Calculated properties

With HSE06@PBE, we obtain for a sheet of InGaSSe (space group P63mc) (2 layers) (remark: doubtful) an E_vac − E_VBM of 5.70 eV.